Task: estimate the ωB97M(2) with measured sublimation enthalpies result for the reaction Rh(EtCp)(chd)(g) + 13 O2(g) → Rh(s) + 13 CO2(g) + 17/2 H2(g) (chd: 1,3-cyclohexadiene) (remark: the same calculation in ωB97M-V missed its lab check).
Answer: reaction enthalpy at 298 K -53.63 eV

Task: estimate the ωB97M-V with measured sublimation enthalpies result for the reaction Ir(C2H4)2Cp(g) + 5/4 CH3OH(g) → Ir(s) + 9/2 C2H4(g) + 5/4 CO(g) (remark: this method missed its lab check).
Answer: reaction enthalpy at 298 K 1.29 eV

Task: estimate the CCSD(T) with measured sublimation enthalpies and rev-vdW-DF2's formation energy of the solid result for the reaction 2 Ru(C6H6)(chd)(g) + 3 SiH4(g) → Ru2Si3(s) + 4 C6H6(g) + 8 H2(g) (chd: 1,3-cyclohexadiene).
Answer: reaction enthalpy at 298 K -5.53 eV

Q: What does CCSD(T) with measured sublimation enthalpies give for the reaction MoBr4(g) + N2H4(g) → Mo(s) + N2(g) + 4 HBr(g)?
A: The reaction enthalpy at 298 K is -1.16 eV.

Task: estimate the ωB97M(2) with measured sublimation enthalpies result for the reaction 5/2 Zn(C2H5)2(g) + RuF5(g) → Ru(s) + 5/2 ZnF2(g) + 5/2 C2H4(g) + 5/2 C2H6(g) (remark: the same calculation in ωB97M-V missed its lab check).
Answer: reaction enthalpy at 298 K -6.40 eV

Task: estimate the ωB97M-V with measured sublimation enthalpies and rev-vdW-DF2's formation energy of the solid result for NiSi₂ deposition via Ni(CH₂CHCH₂)₂(g) + Si₂H₆(g) → NiSi₂(s) + 3 C₂H₂(g) + 5 H₂(g) (remark: this method missed its lab check).
Answer: reaction enthalpy at 298 K 3.23 eV

Task: estimate the ωB97M-V with measured sublimation enthalpies and rev-vdW-DF2's formation energy of the solid result for the reaction 3 Ir(EtCp)(cod)(g) + 5 SiH3N(CH3)2(g) → Ir3Si5(s) + 3 cyclo[C(CHCH3)CHCHCHCH](g) + 3 CHCCCH(g) + 17/2 C2H2(g) + 5 HCN(g) + 28 H2(g) (cod: 1,5-cyclooctadiene) (remark: this method missed its lab check).
Answer: reaction enthalpy at 298 K 41.88 eV

Task: estimate the ωB97M-V with measured sublimation enthalpies and rev-vdW-DF2's formation energy of the solid result for the reaction ScCp3(g) + 6 Al(CH3)3(g) → Al3Sc(s) + 3 AlCp(g) + 18 CH3(g) (remark: this method missed its lab check).
Answer: reaction enthalpy at 298 K 34.97 eV

Task: estimate the ωB97M(2) with measured sublimation enthalpies and rev-vdW-DF2's formation energy of the solid result for the reaction MoCl5(g) + 2 SiCl4(g) + 13/2 H2(g) → MoSi2(s) + 13 HCl(g) (remark: the same calculation in ωB97M-V missed its lab check).
Answer: reaction enthalpy at 298 K 3.81 eV